Computed values

Task: estimate the transition-state theory on ωB97M(2)//PBE0-D3(BJ) with Lindemann falloff result for the gas-phase reaction CH3CHCCCH2 → CH3CCCCH + H2 (remark: the same calculation in ωB97M-V missed its lab check on main-group rates).
Answer: common logarithm of the gas-phase rate coefficient in s⁻¹ at 300 °C, N2 pressure 100 Pa -17.8

Task: estimate the r2SCAN+rVV10 result for a surface Mo atom (bonded to 10 Mo, and to C of the adsorbate; level with the adsorbate-free surface's top heavy atom) beside intact adsorbed CO2 on bare Mo(110) (coverage 0.89 per nm²) (remark: at best metastable, as a reacted form is lower).
Answer: shortest Mo-Mo bond distance 2.68 Å, largest bonded Mo–Mo distance 3.19 Å and surface–adsorbate Mo–C bond length 2.10 Å

Q: What does PBEsol ΔSCF on r2SCAN+rVV10 geometries give for a surface Zr atom (bonded to 6 O, and to F of the adsorbate; 1.2 Å below the adsorbate-free surface's top heavy atom) beside reacted F2 (split into 2 × F (on Zr)) on clean (-111)-oriented monoclinic ZrO2 surface (adsorbed at a surface density of 0.75 × 10¹⁴ per cm²) (remark: its lab check passed, but had no case like this; its calibration, in a metal, may not carry over; other products may be lower; less sure for a transition metal in a compound)?
A: The Zr 3d5/2 binding energy (referenced to the vacuum level of the adsorbate-free surface, calibrated to one measured line) is 186.78 eV.

Task: estimate the LAK on r2SCAN geometries result for an O atom (bonded to 1 In, 1 Ga and 1 Zn; 3.91 Å from the defect) at an O vacancy holding one H (charge -1; as H on metal; the missing O was bonded to 1 In, 2 Ga and 1 Zn; nearest metals Ga at 1.9 Å, Ga at 2.2 Å, In at 2.3 Å, Ga at 2.9 Å and Zn at 3.0 Å) in low-density amorphous structure of InGaZnO4 at 4.75 grams per cubic centimetre (remark: such values missed their lab check; a learned potential made the glass; metals trap two of the electrons, and in HSE06 such forms are almost never as stable as charge +1).
Answer: NQCC C_Q for ¹⁷O 5.74 MHz

Task: estimate the rev-vdW-DF2 result for the reaction Si(CH3)(OC(CH3)(CHC(CH3)(O)))* → acac* + SiCH3* on Ru(0001) (acac: acetylacetonate) (remark: this method missed its lab check).
Answer: intrinsic activation energy of the surface step, from the adsorbed reactant 0.53 eV

Q: What does r2SCAN+rVV10//rev-vdW-DF2 give for the elementary step TaF3* + * → TaF2* + F* on TaSi2(10-12) with Si termination (remark: the same calculation in rev-vdW-DF2 missed its lab check)?
A: The intrinsic activation energy of the surface step, from the adsorbed reactant is 0.58 eV and the apparent activation barrier, referenced to the gas-phase reactant is -2.86 eV.

Task: estimate the HSE06 at r2SCAN's lattice result for Sn on Si's site next to interstitial C in diamond cubic Si [Fd-3m] (charge 0, Cs symmetry, local vibrational mode: the 2nd highest of 3).
Answer: harmonic wavenumber for a supercell of 64 lattice sites with single-k-point sampling 913 1/cm

Task: estimate the rev-vdW-DF2//r2SCAN+rVV10 result for RuO4 adsorbed on a full inhibitor layer of benzenethiol (bound by PhSH → C6H5S* + ½ H2; 5.4 per nm²) on bare Cu(111) slab (1.48 nm² supercell) (remark: not checked against measurements; the adsorbed precursor is ionized, so this holds only at about one per cell).
Answer: energy of molecular adsorption, with negative values meaning bound -0.81 eV

Q: What does HSE06 + transition-state theory with r2SCAN prefactors give for interstitial H in amorphous In-Ga oxide (In:Ga = 2:1) (remark: a learned potential made the glass; the activation energy is too high, to judge by measurements)?
A: The σ_Ea of the defect diffusion coefficient over samples, charge +1, 100 to 400 °C is 0.13 eV.

Q: What does r2SCAN+rVV10 give for an unsupported (-101) nanosheet comprising 8 cationic layers of m-Hf0.5Zr0.5O2 (P21/c) (Hf and Zr planes interleaved one by one, 2×1 periodic cell, both faces bare) (remark: this method missed its lab check)?
A: The Δd_1,2/d_bulk (cation layers counted from the surface, average of both surfaces) is -12.4 %, the Δd_2,3/d_bulk (cation layers counted from the surface, average of both surfaces) is -5.5 %, the Δd_3,4/d_bulk (cation layers counted from the surface, average of both surfaces) is 1.6 % and the Δd_4,5/d_bulk (cation layers counted from the surface, average of both surfaces) is -3.4 %.

Q: What does r2SCAN+rVV10 give for an F atom (bonded to Ge of the surface) of reacted XeF2 (split into Xe (with no bond to the surface), F (on Si) and F (on Ge)) on (100)-oriented Si0.5Ge0.5 in the 2×1 dimer reconstruction with one chemisorbed H at every dimer atom (adsorbed at a surface density of 0.82 × 10¹⁴ per cm²) (remark: one random arrangement of the alloy; other products may be lower)?
A: The F(adsorbate)-Ge(surface) bond distance is 1.79 Å and the perpendicular height above the outermost heavy atom of the adsorbate-free substrate is 0.4 Å.

Q: What does r2SCAN+rVV10 on rescaled r2SCAN geometries give for O trapped at a vacancy in Rh [Fm-3m] (O next to 3 Rh, including the vacancy's formation, O taken from O2 gas) (remark: not checked against measurements)?
A: The dissolution energy neglecting zero-point vibrations is 1.37 eV and the heat of solution with the ZPE correction calculated in r2SCAN is 1.39 eV.

Task: estimate the ωB97M(2)//PBE0-D3(BJ) result for the gas-phase reaction MnCp(CO)2(NMe3) → MnCp(CO)2 + NMe3 (remark: this method missed its lab check; far from the other functionals; a ground state's spin is unsure).
Answer: BDE at 298 K 207.3 kJ/mol

Task: estimate the r2SCAN+rVV10 result for rutile TiO2 ((111) film strained 25% of the way to the lattice of RuO2, space group C2/m) (remark: not checked against measurements; its symmetry isn't settled).
Answer: O weight at the valence band maximum (VBM) 0.97 and Ti weight at the conduction band minimum (CBM) 0.97

Task: estimate the ωB97X-D3(BJ) result for the formation of MoO2F and HF from MoO2F2 and a free H atom via gas-phase abstraction.
Answer: molar activation entropy from infinitely separated reactants along the doublet reaction path at 1 bar and 298 K -92.9 J/(mol K) and change in zero-point energy on going from the free reactants to the doublet transition state 9.5 kJ/mol

Task: estimate the r2SCAN+rVV10 on rev-vdW-DF2 geometries result for an ordered monolayer of the phosphonic acid C11H25O4P (R-PO(OH)2 → RPO3H* + H*, R = 11-hydroxyundecyl, H* on a surface anion) on bare (-111)-oriented monoclinic HfO2 surface (2-molecule cell, 4.58 molecules/nm²) (remark: this kind of calculation missed its lab check; such changes were mostly too negative; a proton has passed between the heads, so the equation gives their average form).
Answer: surface-dipole contribution to the work function change on coating (vacuum-level step, no band bending) -0.96 eV

Task: estimate the r2SCAN+rVV10 result for wurtzite AlN doped with 8.33% Gd on the cation sites ((0001) film, +1% epitaxial strain, one Al44Gd4N48 SQS supercell).
Answer: average Bader charge of Al 2.49 e, average Bader charge of Gd 1.88 e and average Bader charge of N -2.44 e

Q: What does BEEF-vdW on rev-vdW-DF2 geometries give for an ordered monolayer of the silanetriol C11H26O4Si (O-H* + R-Si(OH)3 → O-Si(OH)2R* + H2O, R = 11-hydroxyundecyl) on α-cristobalite SiO2(101) with 4.9 single silanols per nm² (remark: not checked against measurements; the silanes aren't cross-linked; a small difference, which magnifies errors)?
A: The reaction energy per additional molecule as coverage goes from 2.45 to 4.90 nm⁻² (negative if favourable) is -1.1 eV.

Task: estimate the optB88-vdW//r2SCAN+rVV10 result for the reaction Hthd → thd* + H* (by O-H scission; Hthd = 2,2,6,6-tetramethyl-3,5-heptanedione (enol)) on amorphous Al2O3 with 7.2 OH per nm² (2.22 nm² cell) (remark: r2SCAN+rVV10 missed its lab check on barriers; one patch of a glass that a learned potential made; the slab has a lower form).
Answer: surface reaction barrier starting from the adsorbed state 0.90 eV and TS energy relative to separated reactants -0.73 eV

Task: estimate the HSE06 on r2SCAN+rVV10 geometries result for tetragonal (P42/nmc) Hf0.5Zr0.5O2 with uncompensated vacancies on 1.56% of the O sites (clamped to the polar phase's (111) plane at 0% biaxial strain, in its own lowest orientation, one quasi-random Hf16Zr16O63 cell) (remark: not checked against measurements).
Answer: calculated bandgap energy (counting any defect levels) 2.29 eV

Q: What does rev-vdW-DF2//r2SCAN+rVV10 give for the reaction [Cl]* + Ru(EtCp)2 → EtCp* + [Cl]Ru(EtCp) (Ru(EtCp)2 = bis(ethylcyclopentadienyl)ruthenium) at a full inhibitor layer of dichlorodimethylsilane (bound by SiMe2Cl2 → SiC2H6Cl* + Cl*; 1.7 per nm²) on TiN(100) (clean surface) (1.78 nm² supercell) (remark: not checked against measurements)?
A: The E(separated products) − E(separated reactants) is 3.10 eV.

Task: estimate the PBE0-D3(BJ)/SMD//B3LYP-D4 with no outer waters result for the aqueous half-reaction [Cu(OH)(H2O)5]⁺ + H⁺ + e⁻ ⇌ [Cu(H2O)4]⁺ + 2 H2O (remark: the same calculation in ωB97M-V/SMD missed its lab check; the method's mean absolute error on like measurements is 0.38 V).
Answer: E°_red (vs. SHE) 0.89 V

Q: What does PBEsol on r2SCAN geometries give for slip by 1/3[2-1-10] on the (01-11) plane in MoP (molybdenum phosphide) [P-6m2] (remark: not checked against measurements)?
A: The unstable stacking-fault energy, relaxed only along the normal is 2134 mJ/m².

Task: estimate the rev-vdW-DF2 result for an adlayer of acac on Al-terminated θ-CuAl2(001) (1.46 nm² cell, acac: acetylacetonate) (remark: the surface itself rearranges).
Answer: work function of the adsorbate-covered surface at 1.4 per nm² 3.36 eV, Δq_Bader per adsorbate (mean, negative for electron gain) at 1.4 nm⁻² -2.49 e, work function of the adsorbate-covered surface at 2.7 per nm² 3.21 eV, Δq_Bader per adsorbate (mean, negative for electron gain) at 2.7 nm⁻² -2.58 e, work function of the adsorbate-covered surface at 3.4 per nm² 2.99 eV and Δq_Bader per adsorbate (mean, negative for electron gain) at 3.4 nm⁻² -2.26 e